DFT results

rev-vdW-DF2 gives the (100) surface of TiPd2Sn (I4/mmm) (8.5 Å film) a density of states within about 0.2 eV of the Fermi level of 1.052 states/eV per atom.